{"compound": "amorphous gallium zinc oxide with an atomic Ga:Zn ratio of 5:1", "system": "Ga atom (bonded to 4 O; 2.40 Å from the defect) at interstitial H (charge +1; as a hydroxyl; nearest metals Ga at 2.4 Å, Zn at 2.5 Å, Ga at 3.0 Å, Ga at 3.1 Å and Ga at 3.2 Å)", "method": "HSE06 on r2SCAN geometries", "remark": "such values missed their lab check; a learned potential made the glass", "⁷¹Ga NMR quadrupolar coupling parameter C_Q [MHz]": 13.0}
{"compound": "amorphous In-Ga oxide (In:Ga = 1:5)", "system": "Ga atom (bonded to 5 O; 3.97 Å from the defect) at an O vacancy with one H 3.2 Å away (charge -1; as H on metal; the missing O was bonded to 3 Ga; the metals nearest to the vacant site are Ga at 1.6 Å, In at 1.8 Å, Ga at 2.1 Å, Ga at 3.1 Å and Ga at 3.4 Å)", "method": "r2SCAN", "remark": "such values missed their lab check; a learned potential made the glass; metals trap two of the electrons, and in HSE06 such forms are almost never as stable as charge +1", "⁷¹Ga NMR quadrupolar coupling parameter C_Q [MHz]": 18.2, "electric field gradient asymmetry parameter": 0.40}
{"compound": "amorphous gallium zinc oxide with an atomic Ga:Zn ratio of 2:1", "system": "Ga atom (neighbours O at 1.88, 1.92, 1.92 and 1.96 Å; H at 1.69 Å; nearest metal Zn at 2.80 Å; 1.69 Å from the defect) at interstitial H (charge -1; as H on metal; nearest metals Ga at 1.7 Å, Ga at 1.8 Å, Zn at 2.7 Å, Zn at 3.0 Å and Ga at 3.1 Å)", "method": "r2SCAN", "remark": "such values missed their lab check; a learned potential made the glass; usually not the lowest form at this charge", "⁷¹Ga NMR quadrupolar coupling parameter C_Q [MHz]": 11.6, "electric field gradient asymmetry parameter": 0.79}
{"compound": "a-InGaZnO (In:Ga:Zn = 1:4:1)", "system": "Ga atom (bonded to 5 O; 3.56 Å from the defect) at an O vacancy holding one H (charge +1; as H on metal; the missing O was bonded to 1 In and 2 Ga; nearest metals Ga at 2.1 Å, In at 2.5 Å, Ga at 2.6 Å, Ga at 3.2 Å and Ga at 3.4 Å)", "method": "HSE06 on r2SCAN geometries", "remark": "such values missed their lab check; a learned potential made the glass", "⁷¹Ga NMR quadrupolar coupling parameter C_Q [MHz]": 14.1}